Relaxed structures from a DFT study of the reaction SiH3CH3* → SiH2CH3* + H* on Si-terminated NbSi2(10-12) precovered with 6.5 Br per nm²

They can include metastable forms and reference structures, such as a clean host or a free molecule. Learned potentials proposed many of the starting structures, and made any amorphous part.

A slab (Br10Nb27Si60), relaxed in rev-vdW-DF2 with the first 45 atoms held:
97
Lattice="14.3393 0 0 -4.658 10.7008 0 0 0 25" pbc="T T F"
Si 10.837 1.617 6
Si 6.56 2.243 6.037
Si -0.275 5.184 6
Si 9.787 5.81 6.037
Si 2.952 8.751 6
Si -1.325 9.377 6.037
Si 13.782 0.504 6.487
Si 2.67 4.071 6.487
Si 5.897 7.638 6.487
Nb 8.364 0.541 6.881
Si 4.105 1.081 6.863
Nb 11.592 4.108 6.881
Si 7.332 4.648 6.863
Nb 0.479 7.674 6.881
Si 10.559 8.215 6.863
Nb 0.284 2.986 7.313
Nb 3.511 6.553 7.313
Nb 6.738 10.12 7.313
Nb 1.702 0.082 7.744
Nb 4.929 3.648 7.744
Nb 8.156 7.215 7.744
Si 9.119 3.031 7.763
Si -1.993 6.598 7.763
Si 1.234 10.165 7.763
Si 12.238 1.901 8.138
Si 1.126 5.468 8.138
Si 4.353 9.035 8.138
Si 6.803 2.023 8.588
Si 2.526 2.649 8.626
Si 10.03 5.59 8.588
Si 5.753 6.216 8.626
Si -1.082 9.157 8.588
Si 8.981 9.783 8.626
Si 9.748 0.911 9.076
Si -1.364 4.478 9.076
Si 1.863 8.045 9.076
Nb 4.331 0.947 9.47
Si 0.071 1.487 9.451
Nb 7.558 4.514 9.47
Si 3.298 5.054 9.451
Nb 10.785 8.081 9.47
Si 6.525 8.621 9.451
Nb 10.589 3.393 9.901
Nb -0.523 6.96 9.901
Nb 2.704 10.526 9.901
Nb 12.015 0.495 10.29
Si 5.082 3.449 10.35
Nb 0.896 4.059 10.271
Si 8.304 6.99 10.326
Nb 4.125 7.646 10.34
Si -2.789 10.57 10.323
Si 8.222 2.277 10.72
Si 11.435 5.867 10.705
Si 0.277 9.441 10.686
Si 12.844 3.068 11.136
Si 4.983 10.25 11.117
Si 2.716 2.433 11.239
Si 1.734 6.637 11.199
Si 9.187 9.552 11.205
Si 5.899 5.987 11.268
Si -2.178 8.461 11.742
Si 5.743 1.32 11.773
Si 8.966 4.883 11.753
Nb 0.282 1.389 11.986
Nb 3.464 4.948 12.036
Nb 6.795 8.561 11.963
Si 2.406 8.976 12.012
Si 10.491 1.856 12.106
Si -0.685 5.399 12.158
Nb 3.349 0.226 12.435
Nb 6.616 3.751 12.44
Nb 9.798 7.352 12.423
Nb 11.233 4.354 12.841
Nb 0.05 7.949 12.824
Si 12.332 0.383 12.88
Nb 8.055 0.727 12.869
Si 1.096 3.768 12.868
Si 4.494 8.469 12.975
Si 4.244 2.78 13.143
Si 7.458 6.337 13.098
Si -3.681 9.909 13.129
Si 8.94 3.057 13.49
Si -2.262 6.684 13.499
Si 1.002 10.223 13.511
Si -1.206 2.775 13.749
Si 1.368 5.942 13.826
Si 5.636 10.384 13.943
Br 3.904 6.536 14.359
Br 3.319 1.532 14.936
Br 9.636 8.713 14.902
Br 6.798 5.014 14.967
Br 6.89 0.315 15.345
Br -1.215 7.762 15.3
Br 10.15 3.862 15.351
Br -0.861 2.088 15.912
Br 1.229 5.188 16.012
Br 5.968 9.89 16.138
